Computed values

We ran DFT-HSE06 on Ir on Ga's site in wurtzite GaN in P63mc (charge +1, spin 1/2, about Cs symmetry, nucleus: Ir with 4 N at 1.97 to 2.00 Å, part of the defect and with the most spin) (remark: transition-metal guests' couplings missed their lab check; the orbital term is left out, and may be large; the isotropic part lacks core polarization; in a test radical the isotropic part was over 25% off the all-electron value) and found that its axial ¹⁹³Ir hyperfine coupling b (A∥ = a + 2b) is 24.6 MHz.
We ran r2SCAN+rVV10 on the band of the antisymmetric Si-C stretch of CH3 bonded to Si (mixed with the rock of CH3 bonded to Si; 5 modes per cell) on trimethylsilylated amorphous SiO₂ (2.1 OSiMe3 nm⁻², 2.1 OH nm⁻²) (supercell cross-section 1.5 nm²) (remark: one small patch, and a learned potential made the glass) and found that its mean length of the stretching bonds is 1.860 Å and its Cartesian force constant between the bond's two atoms (along the bond) is 15.2 eV/Å².